With r2SCAN meta-GGA, we obtain for cubic NaBa4B3N6 (space group Im-3m, No. 229) (at a temperature of 300 K) a κ_lat of 2.1 W/mK, a lattice thermal conductivity without isotope scattering of 2.2 W/mK, a lattice thermal conductivity at a grain size of 100 nm of 1.8 W/mK, a lattice thermal diffusivity αL of 1.2 mm²/s, a constant-volume volumetric heat capacity ρc_v of 1.78 MJ/(m³ K) and a mode-heat-capacity-weighted average anharmonic linewidth as a percentage of frequency of 4.6.